Calculated properties

* NaAgGa2Te4 [I-4]: r2SCAN meta-GGA (remark: doubtful: the cell and its end members may not have kept one structure) AgGaTe₂–NaGaTe₂ mixing energy (I4̄2d endmembers as reference) 22.59 meV atom⁻¹